Computed values

At the DFT (PBEsol) level, tetragonal CdSe in P4₂/mnm (+3.6% shear strain between [110] and [001]) (remark: without LO-TO splitting) shows a highest Γ-point phonon frequency of 195 1/cm. According to DFT (r2SCAN), L12 Ni₃Al (+1.2% biaxial strain in the (110) plane) (remark: without LO-TO splitting) has a highest Γ-point phonon frequency of 343 1/cm. According to DFT (LDA), monoclinic ScTeBr in C2/m (remark: without LO-TO splitting) has a highest Γ-point phonon frequency of 297 1/cm. According to MACE-MPA-0 (machine-learned potential), HfTaIn4 in P4/mmm (-1% biaxial strain in the (001) plane) (remark: without LO-TO splitting) has a highest Γ-point phonon frequency of 171 1/cm. According to HSEsol, tetragonal Cr₂Mn₃Al in P4/mmm (remark: without LO-TO splitting) has a highest Γ-point phonon frequency of 449 1/cm. At the DFT (r2SCAN) level, rhombohedral MgFeF₆ in R-3 (remark: without LO-TO splitting) shows a highest Γ-point phonon frequency of 614 1/cm. At the DFT (PBEsol) level, SnGe in P3m1 (+1.5% biaxial strain in the (11-20) plane, other dimensions held) (remark: without LO-TO splitting) shows a highest Γ-point phonon frequency of 237 1/cm. At the SevenNet-0 (machine-learned potential) level, tetragonal LaPdMnGe₂ in I-4m2 (+2% biaxial strain in the (110) plane, other dimensions held) (remark: without LO-TO splitting) shows a highest Γ-point phonon frequency of 166 1/cm.